DFT results

Ba-Pt-Au compound Ba2Pt5Au5 in Pmmm, Ag_Au center (6-fold site), 1 in 10 by PET-OMat-S (machine-learned potential) → substitution energy 0.27 eV
Ga4CdP4S in Cm, Ge_Ga center (site 2 of 4), 1 in 12 by r2SCAN → substitution energy 1.87 eV
K2Al2O3F2 in C2/m, P substituting for O (4-fold site), 1 in 12 by MACE-MPA-0+D3(BJ) (machine-learned potential) → substitution energy 6.53 eV
La8As4PSe3 in R-3m, Y_La center (next to 3 As and 3 Se), 1 in 16 by r²SCAN+D3(BJ)-ATM+SOC (remark: doubtful: it includes the strain energy of another functional's geometry) → substitution energy 0.28 eV
B3As2Sb in I-4m2, Ge_As center, 1 in 10 by PBEsol → substitution energy 0.78 eV
ordered In0.5Ga0.5Se in P-6m2, S_Se center (site 2 of 4), 1 in 24 by optB88-vdW (remark: doubtful: it includes the strain energy of another functional's geometry) → substitution energy -0.34 eV
yttrium aluminum oxide YAlO3 in Pnma, Co_Al center, 1 in 8 by HSE06 (remark: doubtful: two programs disagree under PBEsol) → substitution energy 4.99 eV
Rh-Sn compound RhSn2 in Fm-3m, Bi_Sn center, 1 in 16 by r2SCAN (remark: doubtful) → substitution energy 0.49 eV
CuBS2 in I-42d, Hg_Cu center, 1 in 8 by PET-OMat-S (machine-learned potential) → substitution energy 2.36 eV
inverse perovskite InSm3N, O_N center, 1 in 8 by PBEsol → substitution energy -3.24 eV
scandium ruthenium telluride Sc6RuTe2 in P31m, P_Te center, 1 in 6 by PBEsol → substitution energy -0.31 eV
Mg-Ag-Cd compound Mg2Ag3Cd3 in P-6m2, Ga_Cd center, 1 in 9 by r2SCAN (remark: doubtful) → substitution energy 0.09 eV